## non-crystalline InGaZnO$_{4}$, In atom (bonded to 4 O; to 5 O without the defect; 2.29 Å from the defect) at an O vacancy (charge +2; the missing O was bonded to 2 In and 1 Zn; nearest metals In at 1.9 Å, In at 2.3 Å, Zn at 2.4 Å, Ga at 3.4 Å and Ga at 3.5 Å)
r²SCAN results
remark: not checked against measurements; a learned potential made the glass; includes a lasting rearrangement of the glass; without the cell's charged background, about 0.2 eV higher per unit of positive charge; with the core hole its sign may differ
initial-state chemical shift of the In 1s binding energy from its mean in the defect-free film: -0.25 eV
defect-induced initial-state shift in the In 1s binding energy of the same atom: -0.01 eV

## non-crystalline In–Ga–Zn oxide with [In]:[Ga]:[Zn] = 5:1:3, In atom (with a share of the trapped electrons; neighbours O at 2.17, 2.21 and 2.30 Å; nearest metal In at 2.94 Å; 1.35 Å from the defect) at an O vacancy (charge 0; the missing O was bonded to 2 In and 1 Zn; nearest metals In at 1.4 Å, In at 2.1 Å, Zn at 2.2 Å, In at 3.2 Å and Zn at 3.3 Å)
r²SCAN results
remark: not checked against measurements; a learned potential made the glass; with the core hole its sign may differ
initial-state chemical shift of the In 1s binding energy from its mean in the defect-free film: 0.81 eV
defect-induced initial-state shift in the In 1s binding energy of the same atom: 0.31 eV

## non-crystalline In–Ga–Zn oxide with [In]:[Ga]:[Zn] = 2:1:3, In atom (bonded to 5 O; 2.99 Å from the defect) at an O vacancy (charge +2; the missing O was bonded to 1 In, 1 Ga and 2 Zn; nearest metals Zn at 2.1 Å, Zn at 2.1 Å, In at 2.4 Å, Ga at 2.6 Å and In at 3.0 Å)
r²SCAN results
remark: not checked against measurements; a learned potential made the glass; without the cell's charged background, about 0.2 eV higher per unit of positive charge; with the core hole its sign may differ
initial-state chemical shift of the In 1s binding energy from its mean in the defect-free film: -0.21 eV
defect-induced initial-state shift in the In 1s binding energy of the same atom: 0.02 eV

## non-crystalline In–Ga–Zn oxide with [In]:[Ga]:[Zn] = 10:1:1, In atom (with a share of the trapped electrons; neighbours O at 2.13, 2.14 and 2.19 Å; nearest metal In at 3.00 Å; 2.39 Å from the defect) at interstitial H (charge -1; as a hydroxyl; nearest metals In at 2.4 Å, In at 2.5 Å, In at 2.6 Å, In at 2.7 Å and In at 2.9 Å)
r²SCAN results
remark: not checked against measurements; a learned potential made the glass; the structure isn't a minimum in HSE06; it may ionize in a larger cell; metals trap two of the electrons, and in HSE06 such forms are almost never as stable as charge +1; includes a lasting rearrangement of the glass; without the cell's charged background, about 0.2 eV higher per unit of positive charge; with the core hole its sign may differ
initial-state chemical shift of the In 1s binding energy from its mean in the defect-free film: 0.42 eV
defect-induced initial-state shift in the In 1s binding energy of the same atom: 0.25 eV

## amorphous In-Ga-Zn oxide (In:Ga:Zn = 4:2:3), In atom (bonded to 6 O; 2.71 Å from the defect) at interstitial H (charge -1; as a hydroxyl; nearest metals In at 2.6 Å, In at 2.7 Å, In at 2.8 Å, In at 2.8 Å and Zn at 3.1 Å)
r²SCAN results
remark: not checked against measurements; a learned potential made the glass; it may ionize in a larger cell; metals trap two of the electrons, and in HSE06 such forms are almost never as stable as charge +1; includes a lasting rearrangement of the glass; without the cell's charged background, about 0.2 eV higher per unit of positive charge; with the core hole its sign may differ
initial-state chemical shift of the In 1s binding energy from its mean in the defect-free film: -0.31 eV
defect-induced initial-state shift in the In 1s binding energy of the same atom: -0.16 eV

## non-crystalline In–Ga–Zn oxide with [In]:[Ga]:[Zn] = 3:1:1, In atom (bonded to 5 O; to 6 O without the defect; 3.75 Å from the defect) at an O vacancy holding two H (charge +2; as one H on metal and a hydroxyl; the missing O was bonded to 3 In and 1 Ga; nearest metals Ga at 1.7 Å, In at 2.3 Å, In at 2.6 Å, In at 2.9 Å and In at 3.3 Å)
r²SCAN results
remark: not checked against measurements; a learned potential made the glass; without the cell's charged background, about 0.2 eV higher per unit of positive charge; with the core hole its sign may differ
initial-state chemical shift of the In 1s binding energy from its mean in the defect-free film: 0.05 eV
defect-induced initial-state shift in the In 1s binding energy of the same atom: -0.17 eV

## non-crystalline In–Ga–Zn oxide with [In]:[Ga]:[Zn] = 1:1:4, In atom (bonded to 5 O; 2.77 Å from the defect) at an O vacancy (charge 0; the missing O was bonded to 1 In, 1 Ga and 1 Zn; nearest metals Ga at 1.4 Å, Zn at 1.5 Å, In at 2.8 Å, Ga at 3.3 Å and Zn at 3.5 Å)
r²SCAN results
remark: not checked against measurements; a learned potential made the glass; with the core hole its sign may differ
initial-state chemical shift of the In 1s binding energy from its mean in the defect-free film: 0.12 eV
defect-induced initial-state shift in the In 1s binding energy of the same atom: 0.07 eV

## non-crystalline In$_{2}$O$_{3}$, In atom (bonded to 5 O; 2.66 Å from the defect) at an O vacancy (charge 0; the missing O was bonded to 4 In; nearest metals In at 2.0 Å, In at 2.0 Å, In at 2.4 Å, In at 2.7 Å and In at 4.0 Å)
r²SCAN results
remark: not checked against measurements; a learned potential made the glass; it may ionize in a larger cell; with the core hole its sign may differ
initial-state chemical shift of the In 1s binding energy from its mean in the defect-free film: 0.27 eV
defect-induced initial-state shift in the In 1s binding energy of the same atom: 0.02 eV